Computed values

[r2SCAN-D4/SMD//B3LYP-D4] Si–Br bond cleavage in SiH₃-Br by HF in aqueous solution, associative pathway, 3 additional explicit waters, etchant concentration 1 mol/L (remark: this method missed its lab check; no saddle was found, so a constrained structure stands in for it): Gibbs energy of the Si–Br cleavage transition state (TS2) at 25 °C measured from the reactants at infinite separation = 18.4 kJ mol⁻¹
[ωB97M-V/SMD//B3LYP-D4] Si–N bond rupture upon H₃PO₄ attack on the silicon nitride model compound Si(NHSiH₃)(NH₂)₂-NH₂ in aqueous media, associative pathway, 3 additional explicit waters, etchant concentration 1 mol/L (remark: this method missed its lab check; in ωB97M-V/SMD it lies below a neighboring minimum, so is no barrier from that side): Gibbs free energy change from the isolated reactants to the second transition state (involving 2 H transfers) at 25 °C = -14.9 kJ mol⁻¹
[LC-ωPBE-D3(BJ)/SMD//B3LYP-D4] the aqueous cleavage of the Si-Cl bond of Si(SiH3)3-Cl (a cluster model of silicon after a halogen's etch) by water (helped by NH3), 3 further explicit waters, etchant at 1 mol/L, associative path (remark: this method missed its lab check; in ωB97M-V/SMD it lies below a neighboring minimum, so is no barrier from that side): Gibbs free energy ΔG at 25 °C of the second transition state, involving cleavage of the Si–Cl bond and 2 hydrogen transfers, referenced to infinitely separated reactants = 15.6 kJ mol⁻¹
[ωB97M-V/SMD//B3LYP-D4] the aqueous cleavage of the B-N bond of B(OH)2-NHSiH3 (a cluster model of SiBN) by water (helped by H3PO4), 3 further explicit waters, etchant at 1 mol/L, associative path (remark: this method missed its lab check; in ωB97M-V/SMD it lies below a neighboring minimum, so is no barrier from that side): relative Gibbs energy of TS2 (hydrogen transfer, 25 °C, separated reactants as zero) = 18.4 kJ mol⁻¹
[LC-ωPBE-D3(BJ)/SMD//B3LYP-D4] HF-induced Si-Si cleavage of the SiGeSn model cluster Si(SiH₃)(SnH₃)(OH)-SiH₃ in water, associative pathway, 3 additional explicit waters, etchant concentration 1 mol/L (remark: this method missed its lab check; a structure keeps a stray imaginary mode): free energy of the second transition state (Si–Si bond breaking, 2 hydrogen transfers) with respect to the isolated reactants at 25 °C = 111.4 kJ mol⁻¹
[DLPNO-CCSD(T)/CBS//B3LYP-D4 plus ωB97M-V/SMD solvation] the aqueous cleavage of the Si-N bond of Si(NHSiH3)3-NH2 (a cluster model of silicon nitride) by water, 3 further explicit waters, in pure water, associative path (remark: this method missed its lab check; in ωB97M-V/SMD it lies below a neighboring minimum, so is no barrier from that side): Gibbs energy of the Si–N cleavage transition state (TS2) at 25 °C measured from the reactants at infinite separation = 6.7 kJ mol⁻¹
[ωB97M-V/C-PCM//B3LYP-D4] Si–N bond scission by aqueous HF/CH3COOH in the SiN_x model cluster Si(NH₂)₃-NH₂, associative mechanism, 3 additional explicit waters, preformed etchant complex at 1 mol/L (remark: this method missed its lab check; in ωB97M-V/SMD it lies below a neighboring minimum, so is no barrier from that side): relative Gibbs energy of TS2 (hydrogen transfer, 25 °C, separated reactants as zero) = -34.0 kJ mol⁻¹, Gibbs free energy of TS3 (Si-O bond formation) relative to the separated reactants at 25 °C = -27.7 kJ mol⁻¹, ΔG(TS4) vs. separated reactants (H transfer, 25 °C) = -44.8 kJ mol⁻¹
[ωB97M-V/SMD//B3LYP-D4] the aqueous cleavage of the Si-C bond of Si(CH2SiH3)(OH)2-CH2SiH3 (a cluster model of SiC or SiCO) by acid hydrolysis with H3O⁺, 3 further explicit waters, etchant at 1 mol/L, direct path with no adduct (remark: this method missed its lab check; no saddle was found, so a constrained structure stands in for it; probably too high, as the hydronium must stay beside the bond): Gibbs energy of the second transition state relative to the separated reactants (Si-O forms and Si-C breaks, 25 °C) = 149.3 kJ/mol
[LC-ωPBE-D3(BJ)/SMD//B3LYP-D4] the aqueous cleavage of the Ge-Ge bond of GeH3-GeH3 (a cluster model of germanium) by HF2⁻, 3 further explicit waters, etchant at 1 mol/L, direct path with no adduct (remark: this method missed its lab check; in ωB97M-V/SMD it lies below a neighboring minimum, so is no barrier from that side): relative Gibbs energy of TS2 (hydrogen transfer, 25 °C, separated reactants as zero) = 152.5 kJ mol⁻¹
[DLPNO-CCSD(T)/CBS//B3LYP-D4 plus ωB97M-V/SMD solvation] cleavage of the Si–Ge bond by HF in water for the Si(GeH₃)(OH)₂-GeH₃ cluster model of SiGe, associative pathway, 3 additional explicit waters, etchant concentration 1 mol/L (remark: this method missed its lab check; the vibrations don't confirm a saddle): Gibbs energy of the Si–Ge cleavage transition state (TS2) at 25 °C measured from the reactants at infinite separation = 62.8 kJ mol⁻¹
[ωB97M-V/C-PCM//B3LYP-D4] the aqueous cleavage of the Si-N bond of Si(NH2)2(OH)-NHSiH3 (a cluster model of silicon nitride) by HF, 3 further explicit waters, etchant at 1 mol/L, associative path (remark: this method missed its lab check; in ωB97M-V/SMD it lies below a neighboring minimum, so is no barrier from that side): relative Gibbs energy of TS2 (hydrogen transfer, 25 °C, separated reactants as zero) = 0.6 kJ mol⁻¹, Gibbs energy of the hydrogen-transfer transition state TS5 referenced to infinitely separated reactants at 25 °C = -14.4 kJ mol⁻¹, Gibbs energy of the seventh transition state relative to the separated reactants (Si-N breaks, 25 °C) = -1.1 kJ/mol
[r2SCAN-D4/SMD//B3LYP-D4] aqueous Si–N hydrolysis of the Si(OH)₃-NHSiH₃ cluster model of SiN_x with water as the attacking species, neat H₂O, associative path, 3 added explicit H₂O (remark: this method missed its lab check; in ωB97M-V/SMD it lies below a neighboring minimum, so is no barrier from that side): Gibbs energy of the Si–N cleavage transition state (TS2) at 25 °C measured from the reactants at infinite separation = 19.3 kJ mol⁻¹
[ωB97M-V/C-PCM//B3LYP-D4] the aqueous cleavage of the Si-C bond of Si(OH)3-CH2SiH3 (a cluster model of SiC or SiCO) by acid hydrolysis with H3O⁺, 1 further explicit water, etchant at 1 mol/L, dissociative path (remark: this method missed its lab check; no saddle was found, so a constrained structure stands in for it; with so few waters the separated reactants lie too high, so the etchant seems too reactive): Gibbs energy of the second transition state relative to the separated reactants (Si-C breaks, 25 °C) = 128.0 kJ/mol, Gibbs free energy of TS3 (Si-O bond formation) relative to the separated reactants at 25 °C = 98.3 kJ mol⁻¹
[r2SCAN-D4/SMD//B3LYP-D4] the aqueous cleavage of the Si-Cl bond of SiCl2(OH)-Cl by acid hydrolysis with H3O⁺, 3 further explicit waters, etchant at 1 mol/L, associative path (remark: this method missed its lab check; in ωB97M-V/SMD it lies below a neighboring minimum, so is no barrier from that side; probably too high, as the hydronium must stay beside the bond): relative Gibbs energy of TS2 (hydrogen transfer, 25 °C, separated reactants as zero) = 58.0 kJ mol⁻¹
[r2SCAN-D4/SMD//B3LYP-D4] Ge–Ge bond scission by HF₂⁻ in water for the germanium model cluster Ge(GeH₃)₂F–GeH₃, associative pathway, 3 additional explicit waters, etchant concentration 1 mol/L (remark: this method missed its lab check; in ωB97M-V/SMD it lies below a neighboring minimum, so is no barrier from that side): Gibbs energy of the second transition state relative to the separated reactants (Ge-F forms, Ge-Ge breaks and H transfer, 25 °C) = 120.2 kJ/mol, free energy of the H-transfer transition state TS3 relative to the isolated reactants at 25 °C = 115.0 kJ mol⁻¹
[PBE0-D3(BJ)/SMD//B3LYP-D4] aqueous cleavage of the As-O bond of As(OH)2-OAs(OH)2 (a cluster model of the native oxide of a III-V compound of As) by water, neat H₂O, associative path, 3 added explicit H₂O (remark: this method missed its lab check; no saddle was found, so a constrained structure stands in for it; in ωB97M-V/SMD it lies below a neighboring minimum, so is no barrier from that side): Gibbs energy of the As–O cleavage transition state (TS2) at 25 °C measured from the reactants at infinite separation = 78.4 kJ mol⁻¹